Computed values

vdW-DF-cx predicts that Al$_2$YLaS$_6$ (space group R32, rhombohedral) has a hole mass (harmonic mean over directions) of 0.444 m_e. DFT (LDA) gives ordered Mg$_{0.5}$Cd$_{0.5}$Al$_2$O$_4$ (space group F-43m, cubic) a hole mass (harmonic mean over directions) of 1.051 m_e.